First-principles data

hydroxylated α-cristobalite SiO<sub>2</sub>(101) (single silanols, 4.9 OH/nm²), band of the symmetric C-H stretch of CH3 bonded to Si (3 modes per cell) at the reacting site after the step Hf-O-H* + SiMe3(NMe2) → Hf-O-SiMe3* + HNMe2 (earlier: HfCl4 binds at O-H and loses Cl as HCl, then H2O replaces the grafted group's Cl with OH, releasing HCl (three times)), in-plane cell area of 1.6 nm²; GGA-PBEsol (remark: such values missed their lab check in r2SCAN+rVV10; another conformer than in r2SCAN+rVV10; the product may have lower forms); intensity-weighted band centre (harmonic) 2950 1/cm